Calculated properties

trigonal hafnium zirconium titanium nitride HfZrTiN₃ (P3m1, No. 156)
functional: DFT (r2SCAN)
density of states within about 0.4 eV of the Fermi level: 0.342 states/eV per atom